Computed values

At the r²SCAN level, an O atom (bonded to 2 In and 2 Zn; 3.04 Å from the defect) at interstitial H (charge -1; as H on metal; nearest metals Ga at 1.6 Å, In at 2.7 Å, Ga at 2.7 Å, Ga at 2.9 Å and Zn at 2.9 Å) in amorphous InGaZnO4 of low density (5.24 g/cm³) (remark: not checked against measurements; a learned potential made the glass; usually not the lowest form at this charge; without the cell's charged background, about 0.2 eV higher per unit of positive charge; with the core hole its sign may differ) shows an O 1s binding energy shift without final-state effects, relative to the O average in the defect-free film of 0.33 eV and a change in the atom's initial-state O 1s binding energy on introducing the defect of -0.13 eV.
At the r2SCAN+rVV10 level, the etch step NF3(g) → 2 F (each on 1 Hf) + NF (on 1 O) (NF3 breaking its N-F bond) on amorphous HfO₂ with an unpassivated surface (1.19 nm² cell) (remark: one patch of a glass that a learned potential made) shows a F-N separation at the saddle point (bond broken in the reaction) of 1.67 angstrom and a lower bound on the barrier's imaginary frequency along the reaction coordinate at the transition state of 96 cm^-1.
According to r2SCAN+rVV10, t-Hf₀.₅Zr₀.₅O₂:Er (P42/nmc) with 6.25% Er on the cation sublattice and 1.56% charge-compensating V_O on the O sublattice (stress-free, one quasi-random Hf15Zr15Er2O63 cell) (remark: not checked against measurements) has an average high-frequency dielectric constant ε∞ of 4.89.
At the r2SCAN+rVV10 on rev-vdW-DF2 geometries level, an ordered monolayer of the phosphonic acid C12H24F3O3P (R-PO(OH)2 → RPO3H* + ½ H2, R = 12,12,12-trifluorododecyl) on pristine W(110) (3.54 molecules per nm², 1 per cell) (remark: not checked against measurements) shows a reaction energy per molecule relative to the uncoated surface and gas-phase molecules (negative = favorable) of -3.83 eV and a surface work function prior to functionalisation of 5.02 eV.
According to scalar-relativistic r2SCAN, an isolated pair of neutral K and Ca atoms (lowest electronic state found, spin-unrestricted) has an expectation value of the S² operator with the atoms 0.5 Å apart of 3.75, an expectation value of the S² operator with the atoms 0.6 Å apart of 3.75, an expectation value of the S² operator with the atoms 0.7 Å apart of 3.75, an expectation value of the S² operator with the atoms 0.8 Å apart of 8.75, an expectation value of the S² operator with the atoms 0.9 Å apart of 8.75 and an expectation value of the S² operator with the atoms 1 Å apart of 3.76.
According to r²SCAN, substitutional Mo on the Ta site in amorphous Cu₅₀Ta₅₀ (mean over sites) (remark: a learned potential made the glass) has a QB(Mo) of -0.20 e, a Bader atomic volume of Mo of 17.1 Å^3, a magnetic moment of the molybdenum atom, m(Mo) of 0.0 μB and a nearest-neighbour distance from Mo of 2.51 angstrom.
According to RPBE//r2SCAN+rVV10, the reaction PH3(g) + H* → PH2* + H2(g) (exchange with a surface group; the two bonds swap partners) at a surface Sn atom next to Ge on H-covered Ge(001)-2×1 (2.56 nm² cell) (remark: not checked against measurements) has an activation energy from the adsorbed state of 1.56 eV, a ΔE‡ measured from the infinitely separated reactants of 1.67 eV, a reverse barrier from the adsorbed products of 1.92 eV and a ΔE‡_overall, largest rise from any state to a subsequent one, desorption step included of 1.67 eV.
At the LAK on r2SCAN geometries level, GaAs (F-43m) with Ge on 1.56% of the Ga sites (3.4×10²⁰ cm⁻³) (periodic array of neutral dopants, at the undoped r2SCAN lattice, no spin-orbit coupling) (remark: not checked against measurements) shows a v_doped/v_undoped (band velocity at the Fermi surface, supercell folding corrected) of 0.99, a Fermi-surface spectral weight of the unfolded band of 98 %, a Ge contribution to the band at the Fermi level of 6.7 % and a percentage contribution of the replaced atom to the undoped band at the Fermi level of 0.9 %.
At the harmonic transition-state theory on optB88-vdW//rev-vdW-DF2 level, ZnF + H → Zn + HF (all species adsorbed on Ru(0001)) (remark: the same calculation in rev-vdW-DF2 missed its lab check on barriers; the saddle is only one stage's, and another may be higher; DFT didn't follow the whole path) shows a log10 of the forward rate coefficient in s⁻¹ per surface site at 200 °C, for unit coverages of the reactants of 2.2, a log10 of the forward rate coefficient in s⁻¹ per surface site at 300 °C, for unit coverages of the reactants of 4.1, a log10 of the forward rate coefficient in s⁻¹ per surface site at 400 °C, for unit coverages of the reactants of 5.5 and a lg(k_rev/s⁻¹) at 300 °C, site-normalised, unit coverages of 12.0.
At the r2SCAN-D4//ωB97X-D3(BJ) (ωB97X-V for some structures) level, the reactant complex of the gas-phase protolysis Ni(acac)2 + CH3OH → Ni(CH3O)(acac) + Hacac (triplet; Hacac: acetylacetone (enol), acac: acetylacetonate) (remark: not checked against measurements; a ground state's spin is unsure) shows a H − H(separated reactants) at 298 K of -61.8 kJ/mol.
At the PBE0-D3(BJ)//ωB97X-D3(BJ) level, electron-impact dissociative attachment of RuF(CO)₃ gas forming Ru(CO)₃ and F⁻ (remark: not checked against measurements) shows a thermochemical onset at 0 K of 0.91 eV.
According to r2SCAN-D4//ωB97X-D3(BJ), the gas-phase dissociative ionization e⁻ + MoCp2F → MoCpF⁺ + Cp + 2 e⁻ (remark: not checked against measurements) has a thermochemical onset at 0 K of 9.82 eV.
According to CCSD(T)//PBE0-D3(BJ), the gas-phase reaction AlHCl2 → AlCl2 + H (remark: not checked against measurements) has a ΔH_rxn at 298 K of 353.7 kJ/mol.
At the r²SCAN level, the (11-20) PSF in hexagonal SiC [P6₃mc] (with a shift of 1/2[1-101], repeated every 31 Å) (remark: not checked against measurements) shows a calculated band gap of the unfaulted crystal of 2.659 eV.
According to ωB97M-V//ωB97X-D3(BJ), OH neutral loss (GeO(OH)₂⁻ → GeO(OH)⁻, gas phase) (remark: not checked against measurements) has a ΔE_diss(0 K) of 2.32 eV.
According to RPBE//rev-vdW-DF2, Cl adatom overlayer on Cu(111) (0.9 nm² cell) has an average formation energy per adsorbate with respect to Cl₂ gas, 8.9 adsorbates/nm² of -1.25 eV, an average formation energy per adsorbate with respect to Cl₂ gas, 10.0 adsorbates/nm² of -1.07 eV and an average formation energy per adsorbate with respect to Cl₂ gas, 12.2 adsorbates/nm² of -0.42 eV.